First-principles data

Calculations on a defect pair of a Cl substitutional on O and an Y substitutional on Zr in monoclinic ZrO2 (charge -1, spin 1/2, on the O site with 3 Zr at a mean 2.09 Å, about C1 symmetry, nucleus: Zr with 7 O at 2.06 to 2.29 Å, 5.56 Å from the atom with the most spin) with hybrid DFT (HSE06) (remark: not checked against measurements) yield a C_Q(⁹¹Zr) of -25.8 MHz and an asymmetry of the EFG tensor of 0.38.